- Ni3MnSe6 in R3: r2SCAN log moment slope with log volume 1.82, hydrostatic bulk modulus 81.7 GPa
- ZnSbF5 in C2/c: HSE06 computed band gap 5.9 eV